Computed values

Calculations on Cu2LuMg in P4/mmm with hybrid DFT (HSE06) yield an average volume per atom of 18.1 Å3/atom.

With DFT (PBEsol), we obtain for GeTa8 in I4/mmm a near-Fermi-level density of states (DOS, window half-width ≈ 0.2 eV) of 0.905 states/eV per atom.

Calculations on Cl8Hg2K2Pd in C2/m (+3% biaxial strain in the (100) plane, other dimensions held) with sX-LDA yield a calculated lowest direct bandgap of 3.451 eV.

Calculations on NiAs-type aluminum phosphide in P6_3/mmc (-2.25% biaxial strain in the (11-20) plane) with PET-OMAD-S (machine-learned potential) yield an average volume per atom of 15.5 Å3/atom.